Computed values

clean Ru(0001) compared with amorphous HfO<sub>2</sub> with an OH density of 6.7 nm⁻², initial uptake of bis(2,4-dimethylpentadienyl)ruthenium with no inhibitor, P<sub>prec</sub> = 10 Pa
functional: transition-state theory on optB88-vdW//r²SCAN+rVV10 (no better than guessing on published processes)
remark: r2SCAN+rVV10 missed its lab check on sticking probabilities; first steps on ideal surfaces, not a film's selectivity; one patch of a glass that a learned potential made; this approach missed its lab check on selectivity; uptake on HfO2 is rough; uptake on Ru(0001) may be too high
log10[uptake rate on Ru(0001) / uptake rate on HfO<sub>2</sub>] at 350 °C: 4.3